1. amorphous La80Si20 oxynitride with 32% N: r2SCAN (remark: a learned potential made the glass) DC dielectric constant 25.198
2. a-Si27.9B6.5O65.6: r2SCAN+rVV10 (remark: a learned potential made the glass; the cells have voids) electronic dielectric constant ε_el 2.11, relative permittivity ε_r (static) 3.60